Simulation summary

Calculations on Nb2Sr2O7 in C2/m with r²SCAN yield a mean distance d_avg of the 4 nearest atoms from the Nb site of 1.872 Å.